When AuTlSb (Pna21) is calculated with r2SCAN+rVV10, the Au 5d PDOS per atom integrated over occupied states is 9.6, the occupied Au 5d band centre relative to EF is -4.98 eV, the Tl 6s PDOS per atom integrated over occupied states is 1.7, the occupied Tl 6s band centre relative to EF is -6.02 eV, the Tl 6p PDOS per atom integrated over occupied states is 1.6 and the occupied Tl 6p band centre relative to EF is -3.77 eV.
We ran r2SCAN+rVV10 on Cs2Au3Sb4 (Fmmm) and found that its Cs 5p PDOS per atom integrated over occupied states is 6.0, its occupied Cs 5p band centre relative to EF is -9.80 eV, its Au 5d PDOS per atom integrated over occupied states is 9.6, its occupied Au 5d band centre relative to EF is -4.86 eV, its Sb 5s PDOS per atom integrated over occupied states is 1.8 and its occupied Sb 5s band centre relative to EF is -9.12 eV.
We ran r2SCAN on Mg6PtAu2 (Immm) and found that its Pt 5d PDOS per atom integrated over occupied states is 9.6, its occupied Pt 5d band centre relative to EF is -3.35 eV, its Au 5d PDOS per atom integrated over occupied states is 9.9 and its occupied Au 5d band centre relative to EF is -5.25 eV.
We ran r2SCAN on Rb3Cd2ZnF9 (P-3m1) and found that its F 2p PDOS per atom integrated over occupied states is 5.8 and its occupied F 2p band centre relative to the VBM is -2.22 eV.
We ran r2SCAN on SrRhAl2 (Cmcm) and found that its Rh 4d PDOS per atom integrated over occupied states is 8.7, its occupied Rh 4d band centre relative to EF is -2.61 eV, its Al 3p PDOS per atom integrated over occupied states is 2.3 and its occupied Al 3p band centre relative to EF is -2.63 eV.
When VPd2Pt3 (P21/m) is calculated with r2SCAN, the V 3d PDOS per atom integrated over occupied states is 3.7, the occupied V 3d band centre relative to EF is -2.25 eV, the Pd 4d PDOS per atom integrated over occupied states is 9.2, the occupied Pd 4d band centre relative to EF is -3.18 eV, the Pt 5d PDOS per atom integrated over occupied states is 8.9 and the occupied Pt 5d band centre relative to EF is -3.52 eV.
We ran r2SCAN on Ca2Pd3P4 (I4/mmm) and found that its Pd 4d PDOS per atom integrated over occupied states is 9.2, its occupied Pd 4d band centre relative to EF is -3.84 eV, its P 3p PDOS per atom integrated over occupied states is 3.8 and its occupied P 3p band centre relative to EF is -3.61 eV.
When TlAgHfS3 (P21/m) is calculated with r2SCAN, the Tl 6s PDOS per atom integrated over occupied states is 1.9, the occupied Tl 6s band centre relative to the VBM is -4.60 eV, the Tl 6p PDOS per atom integrated over occupied states is 0.9, the Ag 4d PDOS per atom integrated over occupied states is 9.7, the occupied Ag 4d band centre relative to the VBM is -4.03 eV and the Hf 5d PDOS per atom integrated over occupied states is 2.6.